First-principles data

1. Ta2CrSe4Te2 in P3m1, substitutional bismuth on the tantalum site (site 1 of 2), site fraction 1/8: PBEsol+DMFT long-time d-shell moment in the paramagnet (maximum over sites) 2.428 μB, largest instantaneous d-electron local moment 2.969 μB
2. Ba2WO5 in Pnma, substitutional cobalt on the tungsten site, site fraction 1/4: PBEsol+DMFT long-time d-shell moment in the paramagnet (maximum over sites) 2.529 μB, largest instantaneous d-electron local moment 2.842 μB
3. MoFeIr6 in P4/mmm, substitutional tungsten on the molybdenum site, site fraction 1/4: PBEsol+DMFT (remark: not the ground state) long-time d-shell moment in the paramagnet (maximum over sites) 2.302 μB, largest instantaneous d-electron local moment 2.652 μB
4. FePt3 in P4/mmm: PBEsol+DMFT long-time d-shell moment in the paramagnet (maximum over sites) 2.913 μB, largest instantaneous d-electron local moment 3.053 μB